compound & case & method & remark & ground-state q$_{Bader}$(Zn) [e] & Bader charge on Zn in the core-hole state, including the charge of the hole [e] \\
\hline
fluorinated hexagonal (wurtzite) ZnO(10$\bar{1}$0) with a surface F density of 11.9 nm⁻² & surface Zn atom (bonded to 2 F and O, and to F of the adsorbate; 1.1 Å below the adsorbate-free surface's top heavy atom) beside reacted WF6 (split into F5W (on O and Zn) and F (on Zn)), adsorbed at a surface density of 0.75 × 10¹⁴ per cm² & r²SCAN on r²SCAN+rVV10 geometries & the surface is metastable, as it has a lower form; other products may be lower & 1.46 & 2.08 \\